First-principles data

DFT (r2SCAN) gives SrSc<sub>5</sub>Ru<sub>4</sub> in P4/nmm, No. 129 an elastic shear modulus of 25 GPa and a Young modulus of 64 GPa.
r2SCAN+rVV10 gives EuMg<sub>3</sub>(BF<sub>4</sub>)<sub>8</sub> in P-1, No. 2 an elastic shear modulus of 18 GPa and a Young modulus of 43 GPa.
DFT (r2SCAN) gives Sc<sub>7</sub>ThN<sub>8</sub> in Fm-3m, No. 225 an elastic shear modulus of 140 GPa and a Young modulus of 340 GPa.
r2SCAN+rVV10 predicts that rhombohedral NaSc2Zr2C3Cl2 in R-3m, no. 166 has an elastic shear modulus of 80 GPa and a Young modulus of 194 GPa.
r2SCAN+rVV10 gives trechmannite (AgAsS<sub>2</sub>) an elastic shear modulus of 16 GPa and a Young modulus of 41 GPa.
DFT (r2SCAN) gives ZnSc<sub>3</sub>GaAl<sub>2</sub>O<sub>10</sub> in Cm, No. 8 an elastic shear modulus of 87 GPa and a Young modulus of 225 GPa.
DFT (r2SCAN) gives Zr2Ni2Sn in P4/mbm an elastic shear modulus of 67 GPa and a Young modulus of 174 GPa.
DFT (r2SCAN) predicts that Hf<sub>21</sub>TlC<sub>14</sub>Sb<sub>13</sub>N in R3, No. 146 has an elastic shear modulus of 28 GPa and a Young modulus of 68 GPa.
DFT (r2SCAN) gives Nb<sub>4</sub>N<sub>5</sub> in I4/m, No. 87 an elastic shear modulus of 172 GPa and a Young modulus of 431 GPa.
r2SCAN+rVV10 predicts that GaHfSe<sub>3</sub> in R3m, No. 160 has an elastic shear modulus of 23 GPa and a Young modulus of 57 GPa.
r2SCAN+rVV10 predicts that HoErTaB<sub>6</sub> in P-6m2, No. 187 has an elastic shear modulus of 200 GPa and a Young modulus of 460 GPa.
r2SCAN+rVV10 predicts that Ag<sub>3</sub>InF<sub>6</sub> in P2<sub>1</sub>/c, No. 14 has an elastic shear modulus of 10 GPa and a Young modulus of 30 GPa.
DFT (r2SCAN) predicts that Os2GeSi in P21 has an elastic shear modulus of 80 GPa and a Young modulus of 214 GPa.
r2SCAN+rVV10 predicts that Be<sub>7</sub>Al<sub>2</sub>P<sub>2</sub>S<sub>4</sub>Cl<sub>6</sub> in C222, No. 21 has an elastic shear modulus of 26 GPa and a Young modulus of 62 GPa.
DFT (PBEsol) gives LaHf<sub>6</sub>N<sub>9</sub> in P-31m, No. 162 an elastic shear modulus of 83 GPa and a Young modulus of 212 GPa.
DFT (r2SCAN) predicts that Sc<sub>4</sub>GeS<sub>2</sub> in Cmcm, No. 63 has an elastic shear modulus of 52 GPa and a Young modulus of 133 GPa.
r2SCAN+rVV10 gives GaAlSb<sub>2</sub> in R3m, No. 160 an elastic shear modulus of 33 GPa and a Young modulus of 84 GPa.
DFT (r2SCAN) gives Sr<sub>4</sub>Ru<sub>2</sub>O<sub>9</sub> in P321, No. 150 an elastic shear modulus of 48 GPa and a Young modulus of 123 GPa.
DFT (r2SCAN) predicts that Cu3Ag in P4/nmm has an elastic shear modulus of 34 GPa and a Young modulus of 94 GPa.
DFT (r2SCAN) predicts that Y<sub>2</sub>Co<sub>2</sub>O<sub>7</sub> in Fd-3m, No. 227 has an elastic shear modulus of 96 GPa and a Young modulus of 250 GPa.
DFT (r2SCAN) predicts that ScHfN<sub>2</sub> in P6<sub>3</sub>/mmc, No. 194 has an elastic shear modulus of 163 GPa and a Young modulus of 401 GPa.
DFT (r2SCAN) predicts that Mn<sub>2</sub>C in I4/m, No. 87 has an elastic shear modulus of 37 GPa and a Young modulus of 98 GPa.
DFT (r2SCAN) predicts that TiTaN<sub>2</sub> in Cm, No. 8 has an elastic shear modulus of 174 GPa and a Young modulus of 433 GPa.
DFT (r2SCAN) gives La<sub>2</sub>O<sub>3</sub> in R-3m, No. 166 an elastic shear modulus of 34 GPa and a Young modulus of 94 GPa.